DFT results

According to PBE+D4, SrI2 (Pnma) has a calculated minimum direct band gap of 3.735 eV.
According to optB88-vdW, ordered ZnS0.5Se0.5 (R3m) has a calculated minimum direct band gap of 1.212 eV.